{"formula": "amorphous Ge₃₅S₆₅ (at.%)", "xc": "r2SCAN with HSE06's shift", "remark": "a learned potential made the glass", "refractive index at 1550 nm": 2.127}
{"formula": "amorphous (Al₂O₃)₀.₆₂(Y₂O₃)₀.₃₁(La₂O₃)₀.₀₇", "xc": "r2SCAN+rVV10", "remark": "a learned potential made the glass; this method failed its lab check; its conductivities tend to be low", "Allen-Feldman thermal conductivity at 300 K [W/(m K)]": 0.979, "thermal diffusivity at 300 K [mm²/s]": 0.420}
{"formula": "amorphous (HfO₂)₀.₇₄₃(Al₂O₃)₀.₀₉₃(ZrO₂)₀.₁₆₄", "xc": "r2SCAN with HSE06's shift", "remark": "a learned potential made the glass", "computed Tauc gap [eV]": 5.408, "refractive index at 633 nm": 2.061}
{"formula": "amorphous (SnO₂)₀.₄₉₄(Ga₂O₃)₀.₁₆₉(In₂O₃)₀.₁₃(ZnO)₀.₂₀₈", "xc": "r2SCAN+rVV10", "remark": "a learned potential made the glass", "harmonic heat capacity (500 K) [J/(g K)]": 0.477, "harmonic heat capacity (600 K) [J/(g K)]": 0.492}
{"formula": "amorphous (In₂O₃)₀.₆₈₁(ZnO)₀.₃₁₉", "xc": "r2SCAN+rVV10", "remark": "a learned potential made the glass", "harmonic heat capacity (100 K) [J/(g K)]": 0.173, "harmonic heat capacity (150 K) [J/(g K)]": 0.250, "harmonic heat capacity (200 K) [J/(g K)]": 0.307, "harmonic heat capacity (250 K) [J/(g K)]": 0.348, "harmonic heat capacity (300 K) [J/(g K)]": 0.376, "harmonic heat capacity (400 K) [J/(g K)]": 0.411}
{"formula": "amorphous Si57Ba33Al10 oxynitride with 16% N", "xc": "r2SCAN+rVV10", "remark": "a learned potential made the glass", "harmonic heat capacity (100 K) [J/(g K)]": 0.207, "harmonic heat capacity (150 K) [J/(g K)]": 0.296, "harmonic heat capacity (200 K) [J/(g K)]": 0.367, "harmonic heat capacity (250 K) [J/(g K)]": 0.426, "harmonic heat capacity (300 K) [J/(g K)]": 0.474, "harmonic heat capacity (400 K) [J/(g K)]": 0.545}
{"formula": "amorphous Ti₅₀Zr₅₀ (at.%)", "xc": "DFT (r2SCAN)", "remark": "a learned potential made the glass", "Kubo-Greenwood resistivity at 300 K [μΩ cm]": 162}
{"formula": "amorphous Al60B40 oxide", "xc": "r2SCAN+rVV10", "remark": "a learned potential made the glass; this method failed its lab check; its conductivities tend to be low", "Allen-Feldman thermal conductivity (600 K) [W/(m K)]": 1.29}
{"formula": "amorphous Zr67Al33 oxide", "xc": "r2SCAN+rVV10", "remark": "a learned potential made the glass", "density [g/cm³]": 4.86}
{"formula": "amorphous Hf57Nb31Al12 oxide", "xc": "r2SCAN+rVV10", "remark": "a learned potential made the glass", "density [g/cm³]": 7.170, "Young's modulus [GPa]": 122.336, "mean coordination of the cations": 6.067, "mean bond length [Å]": 2.044, "formation energy [eV/atom]": -3.366}
{"formula": "amorphous (TiO₂)₀.₈₈(MgO)₀.₁₂", "xc": "r2SCAN+rVV10", "remark": "a learned potential made the glass", "Cahill-Pohl minimum thermal conductivity at 300 K [W/(m K)]": 1.2, "Cahill-Pohl minimum thermal conductivity at high temperature [W/(m K)]": 1.5, "longitudinal speed of sound [km/s]": 6.56, "transverse speed of sound [km/s]": 3.42}
{"formula": "amorphous Fe₇₅P₁₅C₁₀ (at.%)", "xc": "DFT (r2SCAN)", "remark": "a learned potential made the glass; this method failed its lab check", "vibrational thermal conductivity at 300 K [W/(m K)]": 0.82}
{"formula": "amorphous (SiO₂)₀.₆₆₇(K₂O)₀.₁₉₃(P₂O₅)₀.₁₄", "xc": "r2SCAN+rVV10", "remark": "a learned potential made the glass", "harmonic heat capacity (100 K) [J/(g K)]": 0.327, "harmonic heat capacity (150 K) [J/(g K)]": 0.460, "harmonic heat capacity (200 K) [J/(g K)]": 0.567, "harmonic heat capacity (250 K) [J/(g K)]": 0.655, "harmonic heat capacity (300 K) [J/(g K)]": 0.729, "harmonic heat capacity (400 K) [J/(g K)]": 0.841}
{"formula": "amorphous (Al₂O₃)₀.₄₇₆(B₂O₃)₀.₄₂₉(ZrO₂)₀.₀₉₅", "xc": "r2SCAN+rVV10", "remark": "a learned potential made the glass; this method failed its lab check; its conductivities tend to be low", "Allen-Feldman thermal conductivity (600 K) [W/(m K)]": 1.15}
{"formula": "amorphous (TiO₂)₀.₆(Al₂O₃)₀.₂₅(HfO₂)₀.₁₅", "xc": "r2SCAN+rVV10", "remark": "a learned potential made the glass", "harmonic heat capacity (100 K) [J/(g K)]": 0.194, "harmonic heat capacity (150 K) [J/(g K)]": 0.323, "harmonic heat capacity (200 K) [J/(g K)]": 0.432, "harmonic heat capacity (250 K) [J/(g K)]": 0.517, "harmonic heat capacity (300 K) [J/(g K)]": 0.581, "harmonic heat capacity (400 K) [J/(g K)]": 0.667}
{"formula": "amorphous Si₈₁H₁₉ (ρ = 2.291 g/cm³)", "xc": "r2SCAN+rVV10", "remark": "a learned potential made the glass", "pressure [GPa]": 4.5}
{"formula": "In0.1429Ga0.1429Zn0.1429O0.5714 glass", "case": "Ag(i) center, site-averaged", "xc": "hybrid DFT (HSE06)", "remark": "this method missed its lab check; a learned potential made the glass; often inside a band", "vertical level above valence band (charge +2 to +3) [eV]": -0.61, "vertical level below conduction band (charge +2 to +3) [eV]": 3.28, "vertical level above valence band (charge +1 to +2) [eV]": -0.39, "vertical level below conduction band (charge +1 to +2) [eV]": 3.07}
{"formula": "amorphous Fe86B14", "xc": "DFT (r2SCAN)", "remark": "a learned potential made the glass", "density [g/cm³]": 7.45}
{"formula": "amorphous (La₂O₃)₀.₄₂₉(TiO₂)₀.₅(SiO₂)₀.₀₇₁", "xc": "r2SCAN+rVV10", "remark": "a learned potential made the glass", "density [g/cm³]": 5.48}
{"formula": "amorphous Ge₃₆As₁₃Te₅₁ (at.%)", "xc": "r2SCAN+rVV10", "remark": "a learned potential made the glass", "density [g/cm³]": 5.304, "Young's modulus [GPa]": 23.629, "mean coordination": 2.886, "mean bond length [Å]": 2.649, "formation energy [eV/atom]": 0.069}
{"formula": "amorphous Ge₃₆P₁₁Se₅₃ (at.%)", "xc": "r2SCAN+rVV10", "remark": "a learned potential made the glass; this method failed its lab check; its conductivities tend to be low", "Allen-Feldman thermal conductivity (600 K) [W/(m K)]": 0.173}
{"formula": "amorphous (Ta₂O₅)₀.₅₆₁(SiO₂)₀.₃₇₄(Al₂O₃)₀.₀₆₅", "xc": "r2SCAN+rVV10", "remark": "a learned potential made the glass; this method failed its lab check; its conductivities tend to be low", "Allen-Feldman thermal conductivity (600 K) [W/(m K)]": 0.730}
{"formula": "amorphous (SiO₂)₀.₇₂(B₂O₃)₀.₁₇₇(Al₂O₃)₀.₀₄₃(BaO)₀.₀₆₁", "xc": "DFT (r2SCAN)", "remark": "a learned potential made the glass", "static dielectric constant": 4.735}
{"formula": "amorphous (ZnO)₀.₅₀₆(In₂O₃)₀.₂₃₅(SnO₂)₀.₂₅₉", "xc": "r2SCAN+rVV10", "remark": "a learned potential made the glass; this method failed its lab check; its conductivities tend to be low", "Allen-Feldman thermal conductivity (600 K) [W/(m K)]": 0.904}
{"formula": "amorphous (Al₂O₃)₀.₉₄(Nb₂O₅)₀.₀₆", "xc": "r2SCAN with HSE06's shift", "remark": "a learned potential made the glass", "computed Tauc gap [eV]": 4.437, "refractive index at 633 nm": 1.718}
{"formula": "amorphous Si27Se73", "xc": "r2SCAN with HSE06's shift", "remark": "a learned potential made the glass; this method failed a lab check: Tauc gap, between like materials", "computed Tauc gap [eV]": 2.072}
{"formula": "amorphous (SnO₂)₀.₆₅(HfO₂)₀.₂₁(GeO₂)₀.₁₄", "xc": "r2SCAN with HSE06's shift", "remark": "a learned potential made the glass", "computed Tauc gap [eV]": 2.999, "refractive index at 633 nm": 2.020}
{"formula": "amorphous Si₃₃.₃₃O₆₆.₆₇ (at.%)", "case": "substitutional Ag impurity at the Si site (Ag_{Si}), E_F = E_VBM, μ_Ag = E(fcc Ag), μ_Si = E(elemental Si), energies per atom, average over sites", "xc": "DFT (r2SCAN)", "remark": "the same calculation in HSE06 failed its lab check; a learned potential made the glass", "formation energy (charge 0) [eV]": 12.14, "formation energy (charge -1) [eV]": 13.76, "formation energy (charge -2) [eV]": 17.83}
{"formula": "amorphous Si87Sc13 oxide", "xc": "a learned potential", "density [g/cm³]": 2.323, "number density [atoms/nm³]": 67.039, "mean coordination of the cations": 4.139}
{"formula": "amorphous Ge₁₄As₇Se₁₈.₂S₆₀.₈ (at.%)", "xc": "r2SCAN+D3", "remark": "a learned potential made the glass", "formation energy [eV/atom]": -0.092}
{"formula": "amorphous Sb₃₁Te₃₄Se₃₅ (at.%)", "xc": "r2SCAN+rVV10", "remark": "a learned potential made the glass; its conductivities tend to be high", "Cahill-Pohl minimum thermal conductivity at 300 K [W/(m K)]": 0.25, "Cahill-Pohl minimum thermal conductivity at high temperature [W/(m K)]": 0.26, "longitudinal speed of sound [km/s]": 2.25, "transverse speed of sound [km/s]": 1.23}
{"formula": "amorphous (TiO₂)₀.₇₅₈(Ta₂O₅)₀.₂₀₅(Nb₂O₅)₀.₀₃₇", "xc": "r2SCAN+rVV10", "remark": "a learned potential made the glass; this method failed its lab check; its conductivities tend to be low", "Allen-Feldman thermal conductivity (600 K) [W/(m K)]": 1.10}